First-principles data

Ti3Co2 [P4/mmm], (110) surface, 6.2 Å film; PBEsol (remark: doubtful: two programs disagree under PBEsol); near-Fermi-level density of states (DOS, window half-width ≈ 0.2 eV) 0.931 states/eV per atom; maximum local spin moment 0.000 Bohr magnetons
double perovskite cesium sodium lanthanum chloride; LDA; calculated maximum bandgap in the neighbourhood of the Fermi energy 4.927 eV; calculated HOMO-LUMO energy gap ΔE_HL 4.927 eV
orthorhombic Pt2GeSi [Pmc21], (100) face, thickness t = 9.1 Å; PBEsol; near-Fermi-level density of states (DOS, window half-width ≈ 0.2 eV) 0.377 states/eV per atom
rhombohedral Al3WHf2 [R-3m]; MACE-MPA-0 (machine-learned potential); VRH shear modulus G 80.85 GPa; Young's modulus E in the Hill approximation 204.8 GPa; second-order elastic constant C11 236.2 GPa; second-order elastic constant C12 103.8 GPa; second-order elastic constant C13 85.54 GPa; second-order elastic constant C33 294.7 GPa
tetragonal SnY5Te4 [I4/m], neutral H at an interstitial site, 30-atom supercell, referenced to the pure elements; MS-B86bl (remark: doubtful: it includes the strain energy of another functional's geometry); ΔE_f 0.32 eV
Bi3Sb5O14 [P1]; r²SCAN; calculated E_gap 1.49 eV
HfTiV2N4 [R3m], (11-20) surface, 4.5 Å film; PBEsol; work function 3.61 eV
rhombohedral ZnCuPdCa [R3m], (11-20) face, thickness t = 6.4 Å; r²SCAN; avg. NN distance r_NN 2.576 Å; geometric slab thickness excluding atomic radii 4.269 Å; closest atom–atom distance 2.459 Å